Computed values

Crystal	Space group	Case	Functional	Remark	Result
wurtzite aluminum nitride	P6$_3$mc	beryllium–carbon defect pair (Be$_{\mathrm{Al}}$–C$_{\mathrm{N}}$), charge +1, spin 1/2, about Cs symmetry, nucleus: N with 4 Al at 1.85 to 1.91 Å, 3.16 Å from the atom with the most spin, mean of 2 alike	PBEsol on HSE06 geometries	this charge is never the stable one	isotropic ¹⁴N hyperfine coupling a 5.08 MHz; axial ¹⁴N hyperfine coupling b (A∥ = a + 2b) 2.20 MHz; quadrupole coupling eQVzz/h of ¹⁴N -0.36 MHz; net spin on the atom (in its Voronoi cell) 0.042 electrons
solution-phase equilibrium [Sc(C$_4$H$_4$O$_6$)(H$_2$O)$_4$]⁺ ⇄ [Sc(C$_4$H$_3$O$_6$)(H$_2$O)$_4$] + H⁺ (solvent: water)	-	ligand, in any protonation state: L-tartrate	PBE0-D3(BJ)/SMD//B3LYP-D4 with no outer waters and a literature proton hydration energy	the same calculation in ωB97M-V/SMD missed its lab check; the method's mean absolute error on like measurements is 4.1 log units	pKa at 25 °C 4.5
monoclinic HfO2	P21/c	N on O's site next to N on O's site, on the O site with 3 Hf neighbours at a mean 2.08 Å and the O site with 3 Hf neighbours at a mean 2.08 Å, net spin 1 μB at charge +1 and 0 μB at charge 0	DD-r²SCAN	it has rearranged away from the named sites; one charge is never the lowest (negative U); the host also self-traps holes; from an extrapolated curve; such barriers missed their lab check, and real ones can be far lower	classical capture barrier from the configuration-coordinate curves (hole capture at charge 0) 0.65 eV
unsupported 6-cation-layer (001) slab cleaved from ferroelectric o-ZrO$_2$ (Pca21)	-	polar axis along c, 1×2 supercell, positive face with 2 added OH⁻ and negative face with 2 added H⁺, 1 substitutional Hf on Zr per 53 Å² cell, dopants in the middle layers	one-shot HSE06 on r²SCAN+rVV10 orbitals and geometries	not checked against measurements; sensitive to the arrangement of H; the k-mesh can miss a band edge	ionisation energy (polarization's positive face) 7.56 eV; ionisation energy (polarization's negative face) 6.63 eV; electron affinity (polarization's positive face) 2.22 eV; electron affinity (polarization's negative face) 1.29 eV; theoretical band gap (counting any surface states) 5.33 eV
reaction in which HF cleaves the Zr–N bond of ZrF$_3$-NH$_2$, a model fragment of an oxidised zirconium nitride surface, in an aqueous medium	-	extra explicit waters: 3, etchant: 1 M, path: new group binds to the metal first	LC-ωPBE-D3(BJ)/SMD//B3LYP-D4	this method missed its lab check; includes the metal's uptake of water; the metal may hold too few waters	Gibbs energy of the reactant complex relative to the separated reactants (25 °C) -147.0 kJ/mol; Gibbs energy of the first transition state relative to the separated reactants (Zr-F forms and H transfer, 25 °C) -102.7 kJ/mol; Gibbs energy of the intermediate relative to the separated reactants (with the bond whole and a new group other than water on the metal, 25 °C) -180.9 kJ/mol; Gibbs energy of the second transition state relative to the separated reactants (Zr-N breaks, 25 °C) -134.6 kJ/mol; Gibbs energy of the product complex relative to the separated reactants (25 °C) -185.6 kJ/mol
gas-phase dissociative electron attachment e⁻ + TiH(vinyl)3 → Ti(vinyl)3 + H⁻	-	-	ωB97M-V//ωB97X-D3(BJ)	not checked against measurements	thermochemical threshold energy at 0 K 1.59 eV
AlCp adsorbed on Al-terminated Ni2Al3(10-11)	-	-	detailed balance with unit sticking on rev-vdW-DF2	this method missed its lab check on binding energies	log10 of the desorption rate constant in s⁻¹ (200 °C) -1.4; log10 of the desorption rate constant in s⁻¹ (300 °C) 1.5; log10 of the desorption rate constant in s⁻¹ (400 °C) 3.6
Ir(CH$_2$CHCH$_2$)$_3$* on CO-precovered Ir(211), 7.7 CO nm⁻²	-	A = 1.82 nm²	r²SCAN+rVV10//rev-vdW-DF2	the same calculation in rev-vdW-DF2 missed its lab check on clean surfaces	adsorption energy (negative if bound) -3.11 eV; change in adsorption energy from the clean surface (positive if weaker) 3.21 eV
[Mn(C$_2$HO$_4$)(H$_2$O)$_4$]⁺ in aqueous solution	-	octahedral, sextet, ligand bound by 2 carboxyl O, protonated at carboxyl O; ligand, in any protonation state: oxalate	ωB97M-V/SMD//B3LYP-D4 with no outer waters	-	lowest Wiberg bond order from Mn to the ligand's carboxyl O 0.12; highest Wiberg bond order from Mn to the ligand's carboxyl O 0.18; lowest Wiberg bond order from Mn to water 0.15; highest Wiberg bond order from Mn to water 0.16
non-crystalline CaMgSi$_2$O$_6$	-	reaction Si-O + NH3 → Si-NH2 + H-O of one molecule with one Si-O bond, for cleavage of one 1.65 Å bond chosen for its low final-state energy, with attack on Si bound to 4 O and the leaving O bridging 1 Si and 2 Mg at 113° and 125° to the cleaved bond	r²SCAN on r²SCAN+rVV10 geometries	the same calculation in r2SCAN+rVV10 missed its lab check on reaction energies; a learned potential made the glass; other bonds change too; the search is unsure in glasses with a metal	reaction energy (from the free gas and the empty glass, negative if favourable) 0.18 eV
orthorhombic dimolybdenum carbide	Pbcn	Cr dissolved, element-rich limits at μ$_i$ = μ$_i$(pure element) or where a vacancy formation energy reaches zero, other compounds neglected	r²SCAN	this method missed its lab check	equilibrium activation energy of diffusion by Mo vacancies, from its most stable site (Mo-rich) 4.98 eV; equilibrium activation energy of diffusion by Mo vacancies, from its most stable site (C-rich) 4.73 eV
surface step Rh(acac)3* → Rh(CH$_3$C(O)CHC(CH$_2$)O)(acac)2* + H* on a slab of Rh(211) carrying 1.1 preadsorbed acetylacetonate per nm²	-	1.78 nm² cell, acac: acetylacetonate	harmonic transition-state theory on RPBE//rev-vdW-DF2	the barrier may be too high, as the path starts above the reactants' lowest state; any barrier to entering the layer is left out; may be too fast, as any rise to the separated fragments isn't counted	log10 of the reaction probability per collision from the gas (300 °C, if the layer doesn't block it) -32.6
cubic copper	Fm$\bar{3}$m	atomic boron adsorbed on the (100) surface, B line density of one atom per 7.6 Å of ledge, unreconstructed vicinal (9 $\bar{1}$ 1) face with ledges along [011] and terraces 11.4 Å across	PBEsol	the same calculation in r2SCAN+rVV10 missed its lab check; the binding is too near zero to tell its sign	binding energy to the step (from its best terrace site to its best step site, positive if it gathers at steps) 0.04 eV; change in the step energy per length (on moving the B from the terrace to the step) -5 meV/Å; log10 of the ratio of its best step site's occupancy to its best terrace site's (dilute Boltzmann estimate at 25 °C) 0.7; log10 of the ratio of its best step site's occupancy to its best terrace site's (dilute Boltzmann estimate at 200 °C) 0.4; log10 of the ratio of its best step site's occupancy to its best terrace site's (dilute Boltzmann estimate at 400 °C) 0.3
amorphous GaZnO_x (Ga/Zn = 1/1)	-	O atom (bonded to 2 Ga and 1 Zn; 3.24 Å from the defect) at interstitial H (charge -1; as H on metal; nearest metals Zn at 1.6 Å, Zn at 1.7 Å, Ga at 2.8 Å, Ga at 3.3 Å and Zn at 3.4 Å)	HSE06 on r²SCAN geometries	such values missed their lab check; a learned potential made the glass; usually not the lowest form at this charge; includes a lasting rearrangement of the glass	quadrupole coupling C_Q of ¹⁷O 5.05 MHz
cubic intermetallic IrAl	Pm$\bar{3}$m	vacancy-mediated migration of platinum, replacing iridium, with an iridium-site vacancy as its partner	r²SCAN	not checked against measurements; the ideal crystal is unstable in this method; an upper bound; activation energies built on it missed their lab check	migration barrier (in all three dimensions) 4.98 eV; top of the highest hop in which the guest moves (above the lowest guest-vacancy pair) 3.78 eV
Pbcn-phase HfO$_2$ with Si and Ti substituting 6.25% and 6.25% of the cations, respectively	-	fully relaxed, single Hf$_{28}$Si$_2$Ti$_2$O$_{64}$ SQS	r²SCAN+rVV10	-	effective coordination number of Si 5.8; mean bond length of Si 1.827 Å; effective coordination number of Hf 5.8; mean bond length of Hf 2.077 Å; effective coordination number of Ti 5.7; mean bond length of Ti 1.964 Å
aqueous conversion of [Mn(C2H5O7P2)(H2O)4]⁻ (octahedral, sextet, ligand bound by 2 phosphoryl O, protonated at alcohol O and phosphoryl O) to [Mn(C2H5O7P2)(H2O)2]⁻ (square pyramidal, sextet, ligand bound by 3 phosphoryl O, protonated at alcohol O and phosphoryl O)	-	balanced by liquid water; ligand, in any protonation state: 1-hydroxyethane-1,1-diphosphonate	ωB97M-V/SMD//B3LYP-D4 with no outer waters	not checked against measurements	standard Gibbs energy change at 25 °C 14.1 kJ/mol
CH$_3$CHCHC/MoSi$_2$(10$\bar{1}$1) (hexagonal phase, Si termination)	-	-	rev-vdW-DF2	this method missed its lab check	formation energy (against CH4(g) and H2(g)) 3.61 eV
amorphous GaZnO_x (Ga/Zn = 5/1)	-	O atom (neighbours Ga at 1.85 Å (which has 4 O), Ga at 1.88 Å (4 O), Ga at 1.93 Å (4 O); 2.43 Å from the defect) at an O vacancy (charge +2; the missing O was bonded to 3 Ga; nearest metals Ga at 2.0 Å, Ga at 2.1 Å, Ga at 2.7 Å, Ga at 2.7 Å and Zn at 3.2 Å), convolved with a 1 eV broadening function, energies calibrated on the observed peak of ZnO	r²SCAN with a full core hole	such values missed their lab check; a learned potential made the glass	onset of the O K-edge absorption (where the cross-section reaches 0.25 Mb) 532.91 eV; centroid of the O K-edge absorption (over 528 to 548 eV) 538.71 eV; peak energy of the O K-edge absorption (1st of 2 peaks) 534.4 eV; peak energy of the O K-edge absorption (2nd of 2 peaks) 537.4 eV
Si(110)–SiO$_2$ interface	-	added O atom (bonded to 2 Si at 1.60 to 1.61 Å with an angle of 160°; 2.2 Å into the amorphous SiO2 from the interface) at a Si dangling bond (backed by two O and one Si) with added O (charge -1; 1.8 Å into the amorphous SiO2 from the interface) in a stack	HSE06 ΔSCF	atoms' shifts narrowly missed their lab check; one small model of the interface	core-level O 1s binding-energy shift (relative to the mean line inside the amorphous SiO2 without the defect) -1.02 eV
OH-terminated amorphous SiO$_2$ (4.1 OH nm⁻²)	-	band of the O-H stretch of hydrogen-bonded OH bonded to Si (one mode per cell) at the reacting site after the step O-H* + (O)2Hf(NEtMe)2* → (O)3Hf(NEtMe)* + HNEtMe (earlier: Hf(NEtMe)4 binds at O-H and loses NEtMe as HNEtMe, then the grafted group loses NEtMe as HNEtMe to another O-H), simulation cell of 1.5 nm²	PBEsol	not checked against measurements; one small patch, and a learned potential made the glass; the product may have lower forms	infrared intensity (per cell, field normal to the surface) 6.7 km/mol
monoclinic Al$_7$BN$_8$	Cm	aluminum-site scandium, ordered alloy, Wyckoff position 4b, coordinated by 4 N at an average distance of 1.90 Å	HSE06	-	distance from the Sc atom to its nearest neighbour, N (charge +2) 1.99 Å; displacement of the Sc atom from the lattice site (charge +2) 0.58 Å; distance from the Sc atom to its nearest neighbour, N (charge 0) 1.99 Å; displacement of the Sc atom from the lattice site (charge 0) 0.09 Å; distance from the Sc atom to its nearest neighbour, N (charge -1) 2.05 Å; displacement of the Sc atom from the lattice site (charge -1) 0.15 Å
Ta substituting for Ti at the (131) twin boundary in C54 TiSi2	-	1.37 solute atoms per nm², with a the shortest axis and c the longest	LAK + Landauer transport	the same calculation in r2SCAN missed its lab check on pure metals' clean boundaries; the solute hardly binds there; the solute's site lies off the boundary plane; may not be converged	specific resistance added to the clean boundary's 0.040 fΩ m²; specific resistance 1.95 fΩ m²; mean electron reflection probability 55.0 %; Landauer conductance per area 0.2825 ×10¹⁵ S/m²
zinc-blende boron nitride	-	carbon–sulfur defect pair (C$_{\mathrm{N}}$–S$_{\mathrm{N}}$), charge 0, atom: B with 1 C at 1.54 Å, 2 N at 1.55 Å and 1 S at 1.78 Å, 1.5 Å from the defect	HSE06 ΔSCF on r²SCAN geometries	such values missed their lab check, which had only other elements	core-level B 1s binding-energy shift (relative to the perfect crystal) -1.40 eV
sapphire (aluminium oxide)	-	aluminum-site vanadium, spin magnetic moments of 1 and 2 μB in charge states +1 and 0, respectively	HISS + one-dimensional multiphonon theory with HSE06 coupling	from an extrapolated curve; depends on where the coupling is taken; such values missed their lab check badly, and real capture can be far faster	direct multiphonon capture cross-section at 300 K (hole capture at charge 0) 1.7e-19 cm²
the gas-phase protolysis SiH2Cl2 + CH3SH → SiH2ClSCH3 + HCl	-	-	PBE0-D3(BJ)//ωB97X-D3(BJ)	-	reaction enthalpy at 298 K 27.4 kJ/mol
amorphous InZnO_x (In/Zn = 5/1)	-	In atom (bonded to 5 O; 2.47 Å from the defect) at interstitial H (charge +1; as a hydroxyl; nearest metals In at 2.5 Å, In at 2.6 Å, In at 2.7 Å, In at 2.8 Å and In at 3.2 Å)	HSE06 on r²SCAN geometries	such values missed their lab check, which had only other elements; a learned potential made the glass	quadrupole coupling C_Q of ¹¹⁵In 312 MHz
rock salt AlN with Sr on 8.33% of the cation sites and Hf on 8.33% of the cation sites	-	stress-free, one quasi-random Al40Sr4Hf4N48 cell	LDA	the same calculation in r2SCAN+rVV10 missed its lab check	energy relative to the wurtzite phase 278.0 meV per formula unit
gas-phase abstraction by a Br atom from Ru(C4H6)(PhEt) giving Ru(cyclo[C(CH$_2$CH$_2$)CHCHCHCHCH])(CH$_2$CHCHCH$_2$) and HBr	-	PhEt: ethylbenzene	ωB97M-V//ωB97X-D3(BJ)	this method missed its lab check on transition metals' reaction enthalpies	reaction enthalpy at 298 K 63.9 kJ/mol; Gibbs energy of reaction at 100 °C and 1 bar 53.0 kJ/mol; Gibbs energy of reaction at 200 °C and 1 bar 49.5 kJ/mol; Gibbs energy of reaction at 300 °C and 1 bar 45.7 kJ/mol; Gibbs energy of reaction at 400 °C and 1 bar 41.9 kJ/mol
amorphous In-Ga-Zn oxide (In:Ga:Zn = 2:3:1)	-	O atom (bonded to 3 In and 1 Zn; 3.52 Å from the defect) at an O vacancy (charge +2; the missing O was bonded to 1 In, 1 Ga and 1 Zn; nearest metals Zn at 2.3 Å, In at 2.4 Å, Ga at 2.6 Å, In at 3.0 Å and In at 3.2 Å)	HSE06 on r²SCAN geometries	such values missed their lab check; a learned potential made the glass; includes a lasting rearrangement of the glass; the sign means little, as η is near 1	quadrupole coupling C_Q of ¹⁷O 1.74 MHz
Si in fcc Al (at the Σ5 (001) twist GB)	-	dopant on Al site, 1.25 dopant atoms/nm²	r²SCAN	the solute changed the boundary's structure	shortest Si-Al distance 2.57 Å; expansion normal to the boundary, relative to the clean one -0.03 Å
elementary step NH$_3$(ads) + I(ads) → NH$_2$(ads) + HI(ads) on the Si-terminated (110) surface of Mo$_5$Si$_3$	-	-	harmonic transition-state theory on rev-vdW-DF2	this method missed its lab check on barriers	log10 of the forward rate constant in s⁻¹ (200 °C, per site at unit coverages) -6.5; log10 of the forward rate constant in s⁻¹ (300 °C, per site at unit coverages) -3.1; log10 of the forward rate constant in s⁻¹ (400 °C, per site at unit coverages) -0.8; log10 of the backward rate constant in s⁻¹ (300 °C, per site at unit coverages) 6.5